DFT results

Formula  Symmetry  System  Theory  Remark  Computed E_g [eV]  experiment
aragonite-type strontium carbonate  -  (001)-oriented surface, 16.8 Å film  HSE06@PBE  -  5.24  -
zinc blende Si₀.₅Ge₀.₅  -  -  DFT (PBEsol)  -  0.47  Si0.5Ge0.5 (alloy, amorphous): optical gap = 1.43 eV (film, hydrogenated a-Si,Ge:H, about 50 at.% Ge, magnetron sputtered, Tauc plot)
PbSnTe2  C2/m  (010) surface, 11.5 Å film  DFT (PBE)  doubtful: the gap is so narrow that the bands may be crossed or inverted  0.07  -
ordered Hf₀.₅Ti₀.₅O₂  No. 11  (010)-oriented surface, 3.8 Å film  r2SCAN meta-GGA  -  4.61  Hf0.5Ti0.5O2 (orthorhombic, Pbcn): optical gap = 3.42 eV (film, annealed, indirect allowed transition, XPS Hf:Ti 0.38:0.62, optical absorption)
Ti₂CN  No. 59  (001)-oriented surface, 12.0 Å film  r2SCAN meta-GGA  -  0.00  -
ordered Mg₀.₅Zn₀.₅O  No. 31  -  HSE06@PBE  -  3.65  Mg0.5Zn0.5O (alloy): band gap = 4.5 eV (film, metastable solid solution)
L11 PtCo  No. 166  (112̄0)-oriented surface, 4.1 Å film  DFT (PBEsol)  -  0.00  bulk PtCo (phase not stated): band gap = 0 eV (metallic, no gap)
ordered Sn₀.₅Si₀.₅O₂  No. 65  -  MS2  -  2.54  -
wurtzite magnesium selenide  -  -  HSE06@PBE  -  3.57  MgSe (zinc blende, F-43m): band gap = 4.05 eV (300 K)
ordered InGaSb₀.₅As₀.₅Bi  No. 160  -  optB88-vdW  -  0.00  -
ordered Mg₀.₆₂₅Zn₀.₃₇₅O  No. 139  -  PBEsol+D3(BJ)  -  2.21  -
WMo₂Si₆ (tungsten molybdenum silicide)  -  (001)-cut slab, about 10 Å thick ({100} on the underlying tetragonal axes), with Ti for the outermost Mo  DFT (PBE)  -  0.00  -